Crystal	Space group	Theory	Resistivity times mean free path along worst axis [×10⁻¹⁶ Ω m²]
CaLaCo	Cmcm	DFT-r2SCAN	45.4
monoclinic Ti2Ta3Rh	C2/m	DFT-r2SCAN	22.2
rhombohedral Y3MgSc3Se8	R-3m	DFT-r2SCAN	24.4
Ca2FePdO6	C2/m	r2SCAN+U	54.5